Q: What does r²SCAN+rVV10 give for Mn2Sc2S5 in P2/m?
A: The calculated smallest direct band-gap energy Eg,dir is 1.41 eV.

Q: What does r²SCAN give for the InHf2TaO8(001) surface in I-42m?
A: The specific surface energy is 1.04 J/m².

Task: estimate the r²SCAN result for K2Pd3Ge in R-3m.
Answer: cell volume per atom 19.8 Å3/atom

Task: estimate the r²SCAN result for FeGaAl in I4mm.
Answer: shear elastic modulus 98 GPa and modulus of elasticity in tension 231 GPa

Task: estimate the r²SCAN result for TiNbNi2 in Pmmn.
Answer: magnetic moment per atom 0.00 μB/atom

Q: What does r²SCAN give for Zr4V3CrAs4 in Pmmm?
A: The magnetic moment per atom is 0.09 μB/atom.

Q: What does r²SCAN give for Cu3Si3B2 in R-3m?
A: The cell volume per atom is 13.7 Å3/atom.

Q: What does HSEsol give for AgCuFe2Se4 in I-4?
A: The site magnetic moment (max.) is 3.68 μ_B and the magnetization is 0.00 T.

Q: What does r²SCAN give for AlTa3N6 in P-4m2?
A: The enthalpy of formation is -1.03 eV/atom.

Q: What does r²SCAN give for Sr2Zn2SiN4 in I-42m?
A: The magnetic moment per atom is 0.00 μB/atom.

Task: estimate the r²SCAN with spin-orbit coupling result for AgGa4GeSb3 in P-43m.
Answer: E_inv (r2SCAN, negative for inverted bands) -0.76 eV

Task: estimate the r²SCAN result for Co3RhPt2 in R32.
Answer: magnetic moment per atom 1.26 μB/atom